formula  case  method  ⟨d(O–Al)⟩ (defect O, 3 neighbors, 64-site cell, 1 k-point) [Å]  ⟨d(Be–As)⟩ (defect Be, 3 neighbors, 64-site cell, 1 k-point) [Å]  net integrated spin magnetization [μB]
zinc-blende AlAs  beryllium–oxygen defect pair (Be(Al)–O(As)), 0 charge state, C_3v configuration  r²SCAN  1.930  2.216  0